First-principles data

compound, system, method, remark, excess stress per face along the cell's 5.27 Å edge (positive if tensile) [N/m], excess stress per face perpendicular to the cell's 5.27 Å edge (positive if tensile) [N/m], magnitude of the shear excess stress per face along the cell's 5.27 Å edge [N/m]
"freestanding ZrO2 membrane with (011) faces and 8 cation layers, derived from the polar oIII polymorph (Pca2_1)", "polar axis c, with 1 × (3 O replaced by 2 N) on each face per 38 Å² cell", r2SCAN+rVV10, not checked against measurements; includes the effect of the field from its faces' net charge, -0.15, 3.41, 0.27